compound, space group, system, method, remark, result, observed
Ga2SeTe, "P3m1, trigonal", "two-dimensional crystal, 3L", PBE+D3(BJ), doubtful, E_vac − E_CBM 3.88 eV, -
AlGaN3Sc, "Imm2, orthorhombic", -, DFT (PBE), -, volume per atom 10.0 Å3/atom, -
AlGaSb2, "R3m, rhombohedral", "germanium incorporated on the gallium sublattice (Ge_Ga), sublattice concentration 1/7", PET-MAD-S 1.6 (machine-learned potential), -, substitution energy 0.80 eV, -
NaSbTe2, "P3m1, trigonal", "(11-20) surface plane, 15.6 Å thick film", optB86b-vdW, "doubtful: the cells may differ in a second way, such as a distortion that only some of them made, so their differences needn't come from the stated change", ionization potential (IP) 5.20 eV, -
Bi2GeSe2Te2, "R3m, rhombohedral", -, rev-vdW-DF2, -, volume per atom 29.9 Å3/atom, -
CaAl2C2, P2/m, "(110) surface, 5.0 Å film", DFT (PBE), doubtful: the gap is so narrow that the bands may be crossed or inverted, "calculated direct gap Eg,dir 0.068 eV", -
Mo2Se3Te, -, two-dimensional crystal, DFT (r2SCAN), -, ionization potential (IP) 5.36 eV, -
TaNbN2Br2, P3m1, -, DFT (PBE), doubtful: it includes the strain energy of another functional's geometry, formation energy from the elements -0.45 eV per atom, -
CoNiSi4, "R-3m, rhombohedral", -, DFT (PBE), -, unit cell dimension a 3.803 angstrom; c lattice constant 18.67 angstrom, -
rutile-type iridium oxide, -, -, DFT (PBEsol), -, unit cell dimension a 4.479 angstrom; c lattice constant 3.157 angstrom; ρ 11.76 g cm⁻³; ⟨dNN⟩ 1.956 angstrom; shortest interatomic distance 1.956 angstrom, "a = 4.49, c = 3.14 Å (rutile), density 11.7 g/cm³ (tetragonal, 298 K)"
Cd2GaNa, "F-43m, cubic", -, DFT (PBE), -, ρ 5.897 g cm⁻³; ⟨dNN⟩ 3.074 angstrom; unit cell dimension a 7.098 angstrom; avg. distance from Cd to its 8 NNs 3.074 angstrom; avg. distance from Ga to its 8 NNs 3.074 angstrom, -
bcc tantalum, -, "substitutional titanium impurity (Ti_Ta), sublattice concentration 1/32", DFT (PBE), -, unit cell dimension a 3.318 angstrom; average nearest-neighbor distance at the 8-coordinate dopant site 2.875 angstrom; lattice volume change on a per-atom basis -0.234 %, -
CuGaI4, "C2/m, monoclinic", "two-dimensional crystal, 1-layer slab", PBE+D3(BJ), -, formation energy from the elements -0.46 eV per atom, -
CdI2-type hafnium disulfide, -, "two-dimensional crystal, 1-layer slab", DFT (r2SCAN), doubtful: it includes the strain energy of another functional's geometry, formation energy from the elements -1.81 eV per atom, -
MgCu2O3, Pmmn, "(100) surface, 4.1 Å film", DFT (PBE), doubtful, magnetization M 0.27 Bohr magnetons per atom, -
Cl2ILi3, "I4/mmm, tetragonal", "(110) surface plane, 5.5 Å thick film", DFT (r2SCAN), -, ionization potential (IP) 7.04 eV, -
GeSiTi2, -, "thin (100)-oriented layer, film thickness ~7 Å, plane indexed on the ordered lattice", DFT (r2SCAN), -, vacuum work function 3.94 eV, -
As5In6Sb, "P3m1, trigonal", "cadmium incorporated on the indium sublattice (Cd_In) (site 2 of 6), dopant: Cd, 16.7%", DFT (PBE), doubtful, total magnetization of the cell 0.000 μB; maximum local spin moment 0.000 μB, -
gallium phosphate (GaPO4), "I-4, tetragonal", "(100) surface plane, 10.0 Å thick film", MS2, -, ionization potential (IP) 8.59 eV, -
Au2Na, Fd-3m, "neutral Na vacancy, 24-atom cell, Na-rich", r²SCAN+D3(BJ), doubtful: it includes the strain energy of another functional's geometry, formation enthalpy 1.76 eV, -
Bi2GeSb2Te7, "P3m1, trigonal", "neutral vacancy on the tellurium sublattice (V_Te) (site 5 of 7), 36-site supercell, all Δμ = 0 relative to the elemental phases", rev-vdW-DF2, -, formation enthalpy 1.95 eV, -
Sn3Si4Ge, R3, -, optB86b-vdW, doubtful: it includes the strain energy of another functional's geometry, formation energy from the elements 0.26 eV per atom, -
GePb4SeTe4, "R3m, rhombohedral", -, PET-OMat-S (machine-learned potential), -, formation energy from the elements -0.35 eV per atom, -
Ta2GaAl, Pmmm, "(110) surface, 4.6 Å film", DFT (PBEsol), -, ⟨dNN⟩ 2.795 angstrom; film thickness measured between the outermost atomic centers 3.056 angstrom; shortest interatomic distance 2.784 angstrom, -